formula & symmetry & theory & remark & maximum zone-center phonon frequency (no LO-TO splitting) [cm-1] \\
\hline
KIrTe2 & P63/mmc & PBEsol & without LO-TO splitting & 182 \\